First-principles data

SiC (silicon carbide) (space group No. 186), Mo_Si at the Si core of the basal-plane 90° Shockley partial dislocation, 4H polytype, Burgers vector 1/3⟨1-100⟩, line along ⟨11-20⟩, glide plane (0001), core structure: glide set, with the double-period reconstruction, one defect per 12.3 Å of line by HSE06 on r2SCAN geometries (remark: not checked against measurements) -> bulk defect level (0/-1) above Ev 3.08 eV
Si (space group Fd-3m), Pt on Si's site at the 30° Shockley partial, Burgers vector 1/6⟨112⟩, line along ⟨110⟩, glide plane (111), core structure: glide set, with its core atoms paired along the line, one defect per 15.4 Å of line by DFT-r2SCAN (remark: not checked against measurements) -> (0/-1) transition level above the bulk valence band maximum for the defect at the dislocation core 0.50 eV, bulk defect level (+1/0) above Ev 0.25 eV, bulk defect level (0/-1) above Ev 0.66 eV